DFT results

- LaRu2P2 [I4/mmm], Co substituting for Ru, 1 in 10: PBEsol density of states within about 0.4 eV of the Fermi level 0.521 states/eV per atom